Task: estimate the DFT (r2SCAN) result for an In atom (with a share of the trapped electrons; neighbours O at 2.11, 2.20, 2.21 and 2.22 Å; nearest metal In at 3.11 Å; 1.69 Å from the defect) at an O vacancy (charge 0; the missing O was bonded to 3 In; nearest metals In at 1.7 Å, In at 2.0 Å, In at 2.6 Å, In at 3.8 Å and In at 3.8 Å) in amorphous form of In2O3 (remark: a learned potential made the glass; it may ionize in a larger cell).
Answer: increase in s-electron count within the atomic sphere relative to the same atom without the defect 0.10

Q: What does HSE06 on r²SCAN geometries give for an O atom (bonded to 2 In and 2 Zn; 2.82 Å from the defect) at an O vacancy holding one H (charge -1; as H on metal; the missing O was bonded to 1 In and 3 Zn; nearest metals Zn at 1.8 Å, Zn at 2.1 Å, In at 2.2 Å, Zn at 2.4 Å and Zn at 3.3 Å) in amorphous In-Zn oxide (In:Zn = 1:1) (remark: such values missed their lab check; a learned potential made the glass; it may ionize in a larger cell; metals trap two of the electrons, and in HSE06 such forms are almost never as stable as charge +1)?
A: The ¹⁷O quadrupole coupling constant (C_Q) is -2.76 MHz.

Q: What does r²SCAN+rVV10 give for the reaction Al(CH3)* + 2 F* → Al vacancy + AlF2(CH3)(g) at a top Al atom (originally bonded to 3 O and 3 F) on surface-fluorinated α-Al2O3(0001), 15.3 F nm⁻² (surface area of 1.37 nm² per cell) (remark: not checked against measurements)?
A: The desorption energy of the volatile etch product is 3.60 eV.

Q: What does rev-vdW-DF2//r²SCAN+rVV10 give for the etch step (*O)2SiF2 + CF2(g) → (*O)SiF2-CF2-*O (CF2 inserting into the Si-O back bond) on hydroxylated α-quartz SiO2(0001) (9.7 geminal silanols/nm²) (simulation cell of 1.44 nm²) (remark: not checked against measurements)?
A: The E_ads of the reactant (negative if bound) is -0.45 eV, the ΔE (separated reactants → product) is -0.28 eV and the energy of reaction from isolated reactants to product at the most favorable site sampled is -0.68 eV.